First-principles data

optB88-vdW//r²SCAN+rVV10 run on amorphous HfO₂ with 6.7 OH/nm², methoxo(methyl)bis(methylcyclopentadienyl)hafnium adsorbed on a full inhibitor layer of (dimethylamino)trimethylsilane (bound by SiMe3(NMe2) + H* → SiC3H9* + C2H7N; 2.5 per nm²), cell footprint 1.19 nm² (remark: not checked against measurements; includes a rearrangement of the surface; one patch of a glass that a learned potential made) finished: ΔE_ads for the molecularly adsorbed state (negative = stable) = -1.09 eV
optB88-vdW//r²SCAN+rVV10 run on amorphous Al2O3 with 7.2 OH per nm², (dimethylamino)dimethyl(octyl)silane adsorbed, 2.22 nm² cell (remark: not checked against measurements; crowded by its periodic images; one patch of a glass that a learned potential made; the slab has a lower form) finished: ΔE_ads for the molecularly adsorbed state (negative = stable) = -2.00 eV
optB88-vdW//r²SCAN+rVV10 run on amorphous SiO₂ with 4.1 OH/nm², MoCl5 adsorbed on a full inhibitor layer of pinacolborane (bound by HBpin + H* → BC6H12O2* + H2; 2.8 per nm²), less one molecule per cell,, cell footprint 1.45 nm² (remark: not checked against measurements; one patch of a glass that a learned potential made; the slab has a lower form) finished: ΔE_ads for the molecularly adsorbed state (negative = stable) = -0.98 eV
rev-vdW-DF2//r²SCAN+rVV10 run on pristine (100) surface of TiN, tricarbonyl(2,3-dimethylbutadiene)ruthenium adsorbed on a full inhibitor layer of acetylacetone (enol) (bound by Hacac → C5H7O2* + ½ H2; 3.4 per nm²), cell footprint 1.78 nm² (remark: not checked against measurements; its electronic state is in doubt) finished: ΔE_ads for the molecularly adsorbed state (negative = stable) = -0.42 eV
optB88-vdW//r²SCAN+rVV10 run on clean W(110), (cyclopentadienyl)trimethoxohafnium adsorbed on a full inhibitor layer of acetic acid (bound by AcOH → C2H3O2* + ½ H2; 7.4 per nm²), cell footprint 1.48 nm² (remark: not checked against measurements) finished: ΔE_ads for the molecularly adsorbed state (negative = stable) = -0.70 eV
r²SCAN+rVV10 run on clean Ru(0001), tricarbonyl(trimethylenemethane)ruthenium adsorbed on a full inhibitor layer of aniline (bound by aniline → C6H6N* + ½ H2; 1.9 per nm²), cell footprint 1.57 nm² (remark: not checked against measurements) finished: ΔE_ads for the molecularly adsorbed state (negative = stable) = -3.82 eV
HSE06-D3(BJ)//r²SCAN+rVV10 run on a-Si₃N₄ surface bearing 4.3 NH₂ groups and 4.3 NH groups per nm², tricarbonyl(trimethylenemethane)ruthenium adsorbed on a full inhibitor layer of butyltrihydroxysilane (bound by Si(nBu)(OH)3 + NH2* → SiC4H11O3* + NH3; 3.4 per nm²), cell footprint 1.16 nm² (remark: not checked against measurements; one patch of a glass that a learned potential made; the slab has a lower form) finished: ΔE_ads for the molecularly adsorbed state (negative = stable) = -0.53 eV
rev-vdW-DF2//r²SCAN+rVV10 run on bare Mo(110), Mo(C6H6)2 adsorbed, 1.12 nm² cell (remark: this method missed its lab check on desorption; a structure isn't fully relaxed; crowded by its periodic images; the adsorbed molecule has a nearly broken bond) finished: ΔE_ads for the molecularly adsorbed state (negative = stable) = -4.00 eV
r²SCAN+rVV10 run on clean Cu(111), HfCl4 adsorbed on a full inhibitor layer of benzotriazole (bound by benzotriazole → C6H4N3* + ½ H2; 4.7 per nm²), cell footprint 1.48 nm² (remark: not checked against measurements) finished: ΔE_ads for the molecularly adsorbed state (negative = stable) = -0.34 eV
rev-vdW-DF2//r²SCAN+rVV10 run on clean TiSi₂(001) with the C54 structure, bis(cyclopentadienyl)dimethylhafnium adsorbed, cell footprint 1.57 nm² (remark: not checked against measurements; a lower, reacted state exists; the slab has a lower form) finished: ΔE_ads for the molecularly adsorbed state (negative = stable) = -1.35 eV